{"formula": "O loss from RuO(MeC(NMe)2)* on Ru(0001) giving Ru(MeC(NMe)2)* + O*", "case": "Me-amd: N,N'-dimethylacetamidinate", "xc": "harmonic transition-state theory on optB88-vdW//rev-vdW-DF2", "remark": "the same calculation in rev-vdW-DF2 missed its lab check on barriers", "log10 of the forward rate constant in s⁻¹ (200 °C)": 7.3, "log10 of the forward rate constant in s⁻¹ (300 °C)": 8.3, "log10 of the forward rate constant in s⁻¹ (400 °C)": 9.0, "log10 of the backward rate constant in s⁻¹ (300 °C, per site at unit coverages)": 6.0}
{"formula": "CH3C(CH2)(CH3)N(a) → CH3C(CH2)CH3(a) + N(a) on the Mo(111) facet", "xc": "harmonic transition-state theory on RPBE//rev-vdW-DF2", "log10 of the forward rate constant in s⁻¹ (200 °C)": 9.7, "log10 of the forward rate constant in s⁻¹ (300 °C)": 10.4, "log10 of the forward rate constant in s⁻¹ (400 °C)": 10.8, "log10 of the backward rate constant in s⁻¹ (300 °C, per site at unit coverages)": 3.9}
{"formula": "the reaction SiHF3* → SiF3* + H* on Ni-terminated δ-Ni2Si(100) (axes b < a < c)", "xc": "harmonic transition-state theory on rev-vdW-DF2", "remark": "this method missed its lab check on barriers; it probably has a faster way to split", "log10 of the forward rate constant in s⁻¹ (200 °C)": 12.7, "log10 of the forward rate constant in s⁻¹ (300 °C)": 12.9, "log10 of the forward rate constant in s⁻¹ (400 °C)": 13.0, "log10 of the backward rate constant in s⁻¹ (300 °C, per site at unit coverages)": 11.7, "log10 of the reaction probability per collision from the gas (300 °C)": 0.0}
{"formula": "the reaction SiHCl3* → SiCl3* + H* on Rh(111)", "xc": "harmonic transition-state theory on rev-vdW-DF2", "remark": "this method missed its lab check on barriers; it probably has a faster way to split; no saddle, as the path falls straight to the products", "log10 of the forward rate constant in s⁻¹ (200 °C)": 11.0, "log10 of the forward rate constant in s⁻¹ (300 °C)": 11.2, "log10 of the forward rate constant in s⁻¹ (400 °C)": 11.4, "log10 of the backward rate constant in s⁻¹ (300 °C, per site at unit coverages)": -4.1, "log10 of the reaction probability per collision from the gas (300 °C)": -0.4}